Calculated properties

Formula & Symmetry & System & Method & Result \\
\hline
Cu3Au-type Ir$_3$Nb & - & Si replacing Ir (Si$_{Ir}$), 1 in 24 & DFT (r2SCAN) & density of states within about 0.4 eV of the Fermi level 0.362 states/eV per atom \\
Ni-In-Sn-Bi compound Ni$_4$In$_2$Sn$_5$Bi & P$\bar{4}$2m & - & hybrid DFT (HSE06) & density of states within about 0.4 eV of the Fermi level 0.338 states/eV per atom; energy of mixing from Ni2InSn3 and Ni2InBi3 in the P42/mcm structure 23.38 meV/atom \\
In$_3$Te$_4$ (indium telluride) & R$\bar{3}$m & Sc replacing In (Sc$_{In}$) (site 1 of 2), 8.33% Sc & DFT (LDA) & density of states within about 0.4 eV of the Fermi level 0.303 states/eV per atom \\
hexagonal niobium diboride & - & neutral B-site vacancy (V$_{B}$), 24-atom cell & AM05 & density of states within about 0.4 eV of the Fermi level 0.291 states/eV per atom \\
Mo$_{12}$Sr$_2$PS$_{15}$ & R3 & - & AM05 & density of states within about 0.4 eV of the Fermi level 0.513 states/eV per atom \\
AgCu9 & P4/m & - & r2SCAN+D3(BJ)+SOC & density of states within about 0.4 eV of the Fermi level 0.268 states/eV per atom \\
Nb-Au compound Nb$_5$Au$_2$ & I4/mmm & neutral O interstitial (O$_{i}$), 35-atom cell & vdW-DF2 & density of states within about 0.4 eV of the Fermi level 0.850 states/eV per atom \\
Sr2PtPd3 & R-3m & - & OFR2 & density of states within about 0.4 eV of the Fermi level 0.463 states/eV per atom \\
Cu3Au5In & Imm2 & - & HISS & density of states within about 0.4 eV of the Fermi level 0.241 states/eV per atom; energy of mixing from Cu8In and Au8In in the I4/mmm structure -43.01 meV/atom \\
Ca$_2$IrGaO$_6$ (calcium iridium gallium oxide) & C2/m & Ge replacing Ga (Ge$_{Ga}$), 1 in 4 & hybrid DFT (HSE06) & density of states within about 0.4 eV of the Fermi level 0.061 states/eV per atom; spin polarisation near the Fermi level -99.74 %; net spin moment of the cell 7 μB; largest spin moment on one atom 1.026 μB \\
Nb-Co-Al compound NbCo$_9$Al$_2$ & P4/mmm & neutral Al-site vacancy (V$_{Al}$), 48-atom cell & DFT-PBEsol & density of states within about 0.4 eV of the Fermi level 1.284 states/eV per atom; spin polarisation near the Fermi level -58.42 %; net spin moment of the cell 39.38 μB; largest spin moment on one atom 1.607 μB \\
Mg-La compound Mg$_4$La$_3$ & I4/mmm & neutral La self-interstitial (La$_{i}$), 35-atom cell & DFT (r2SCAN) & density of states within about 0.4 eV of the Fermi level 0.836 states/eV per atom \\